Computed values

When cubic K2NaCoF6 (space group F-43m, No. 216) is calculated with DFT (PBEsol) (remark: doubtful: the cell and its end members may not have kept one structure), the enthalpy of mixing ΔH_mix from the Fm-3m end members K3CoF6 and Na3CoF6 is 56.34 meV atom⁻¹.